Computed values

formula & space group & case & method & result \\
\hline
Ta$_{5}$Mo$_{4}$ intermetallic & I4/mmm, No. 139 & (110) surface plane, 13.6-Å-thick slab & r²SCAN & electron work function 4.76 eV \\
LiCeCu$_{2}$P$_{2}$ (lithium cerium copper phosphide) & P-3m1, No. 164 & (11-20) surface plane, 5.9-Å-thick slab & optPBE-vdW & net magnetization 0.14 Bohr magnetons per atom \\